Computed values

We ran DFT-PBEsol on diffusion of the interstitial H along the coincidence interface of Al3Sc(111) with N-terminated wurtzite AlN(000-1) (4:13 supercell match, relative rotation 13.9°, with the strain (3.2% and 3.2%) applied to AlN) (remark: the same calculation in r2SCAN missed its lab check; an idealized interface) and found that its barrier height for diffusive migration along [10-1] is 0.67 eV, its barrier height for diffusive migration along [-12-1] is 0.67 eV, its lowest-direction migration energy relative to bulk is 0.47 eV and its migration barrier in the easiest direction minus the bulk's, plus the segregation energy is -0.44 eV. We ran PBEsol on r2SCAN geometries on germanium diffusion by exchange with a vacancy in RhAl (Pm-3m) (replacing rhodium, with a rhodium-site vacancy as its partner) (remark: not checked against measurements; an upper bound; activation energies built on it missed their lab check) and found that its 3D migration barrier is 3.37 eV and its highest transition-state energy among the impurity hops, referenced to the ground-state impurity–vacancy complex is 1.00 eV. When indium interstitial migration in TiB2 (P6/mmm) is calculated with RPBE on r2SCAN geometries (remark: not checked against measurements), the migration barrier within the (001) plane is 3.43 eV, the upper-bound activation energy for migration in three dimensions is 3.73 eV, the ΔE (true interstitial − most stable form, on a host atom's site) is 3.15 eV and the direct interstitial hopping barrier (no intermediate substitutional configuration) is 0.28 eV. We ran PBEsol on r2SCAN geometries on iridium interstitial migration in V2AlC (P63/mmc) (remark: not checked against measurements) and found that its migration barrier within the (001) plane is 0.17 eV, its upper-bound activation energy for migration in three dimensions is 5.98 eV and its formation energy of the highest transition state for Ir migration, referenced to bulk Ir is 2.65 eV. We ran RPBE on diffusion of the pair of substitutional P and a vacancy on Al sites along the coincidence interface of Al3Sc(111) with Ti-terminated TiN(111) (1:4 supercell match, relative rotation 0°, with the strain (-3.4% and -3.4%) applied to TiN) (remark: the same calculation in r2SCAN missed its lab check; an idealized interface) and found that its barrier height for diffusive migration along [10-1] is 1.37 eV, its barrier height for diffusive migration along [-12-1] is 1.37 eV, its lowest-direction migration energy relative to bulk is 0.29 eV and its migration barrier in the easiest direction minus the bulk's, plus the segregation energy is -0.22 eV. We ran RPBE on r2SCAN geometries on Hf migration by the vacancy mechanism in W (Pm-3n) (on W's site, paired with a vacancy of W) (remark: not checked against measurements) and found that its energy barrier for migration parallel to [100] is 3.53 eV, its upper-bound activation energy for migration in three dimensions is 3.75 eV, its highest transition-state energy among the impurity hops, referenced to the ground-state impurity–vacancy complex is 0.37 eV and its Eb(solute–vacancy), with Eb > 0 for attraction is 0.58 eV. We ran DFT-PBEsol on diffusion of the interstitial N along the coincidence interface of C54 TiSi2(001) with Ti-terminated TiN(111) (7:19 commensurate surface cells, twist angle 4.2°, in-plane strains of -3.1% and -3.6% in TiN, axes chosen so that a < b < c) (remark: the same calculation in r2SCAN missed its lab check; an idealized interface; not relaxed in its magnetic state; the interface was relaxed in a higher electronic state) and found that its barrier height for diffusive migration along [110] is 1.86 eV, its in-plane migration barrier perpendicular to [110] is 1.86 eV, its lowest-direction migration energy relative to bulk is 1.05 eV and its migration barrier in the easiest direction minus the bulk's, plus the segregation energy is -1.40 eV. We ran DFT (r2SCAN) on antimony interstitial migration in TiTaN2 (I41/amd) (atomically ordered alloy) (remark: not checked against measurements) and found that its energy barrier for migration parallel to [100] is 2.06 eV, its 3D migration barrier is 2.15 eV, its formation energy of the highest transition state for Sb migration, referenced to bulk Sb is 14.41 eV, its ΔE (true interstitial − most stable form, on a host atom's site) is 1.38 eV and its direct interstitial hopping barrier (no intermediate substitutional configuration) is 1.98 eV. When gold diffusion by exchange with a vacancy in Ti2AlN (P63/mmc) (replacing aluminum, with an aluminum-site vacancy as its partner) is calculated with optB86b-vdW on r2SCAN geometries (remark: not checked against measurements; activation energies built on it missed their lab check), the migration barrier within the (001) plane is 0.76 eV and the highest transition-state energy among the impurity hops, referenced to the ground-state impurity–vacancy complex is 0.62 eV. When diffusion of the interstitial H along the Σ5 (310)[001] symmetric tilt grain boundary in θ-CuAl2 is calculated with DFT-PBEsol (remark: not checked against measurements), the barrier height for diffusive migration along [001] is 0.03 eV, the barrier height for diffusive migration along [1-30] is 0.48 eV, the lowest-direction migration energy relative to bulk is 0.02 eV and the migration barrier in the easiest direction minus the bulk's, plus the segregation energy is 0.02 eV. When diffusion of the interstitial C in bulk fluorite CoSi2 is calculated with RPBE (remark: not checked against measurements; the defect's lowest form includes an antisite, and might come apart; some host atoms leave their sites in the lowest form), the energy barrier for migration is 1.18 eV. We ran PBEsol on r2SCAN geometries on nickel diffusion by exchange with a vacancy in NbAl3 (I4/mmm) (replacing aluminum, with an aluminum-site vacancy as its partner) (remark: not checked against measurements; activation energies built on it missed their lab check) and found that its migration barrier within the (001) plane is 1.81 eV, its upper-bound activation energy for migration in three dimensions is 1.82 eV and its highest transition-state energy among the impurity hops, referenced to the ground-state impurity–vacancy complex is 1.81 eV.